Computed values

Compound	Symmetry	Theory	Calculated band gap [eV]
ZnYGaSe<sub>2</sub>STe	P1, #1	GGA-PBEsol	1.3
NbMn	Pm-3m	LAK	0.0